DFT results

MnBa2Rb5Si2 (space group Amm2) by DFT (r2SCAN) => net moment 0.01 μB/atom
Sr2YbTaO6 (space group P21/c) by DFT (r2SCAN) => density 7.51 g/cm³, energy above competing phases -55 meV/atom, cohesive energy 6.44 eV/atom